DFT results

## clean Ge(001)-(2×1), reaction C2H4(g) → C2H4* (addition to dangling bonds; one C atom bonds to each site) at neighbouring atoms of two dimers in one row (bare Ge and bare Ge), 2.56 nm² cell
r²SCAN+rVV10 results
interatomic distance of the shorter of the two new C-Ge bonds after the reaction: 2.04 Å
R_C–Ge (product, longer of two bonds formed): 2.04 Å